DFT results

amorphous SiO2 with 4.1 OH per nm², band of the Si-O stretch of O bonded to Hf and Si (mixed with the antisymmetric Hf-O stretch of O bonded to Hf and Si; Si-O stretch of OH bonded to Si; the lower in wavenumber of 2 such; one mode per cell) at the reacting site after the step O-H* + O-HfI3* → (O)2HfI2* + HI (earlier: HfI4 binds at O-H and loses I as HI), 1.5 nm² cell by rev-vdW-DF2 (remark: not checked against measurements; one small patch, and a learned potential made the glass; the product may have lower forms) → per-cell infrared absorption intensity for light polarized normal to the surface 0.1 km/mol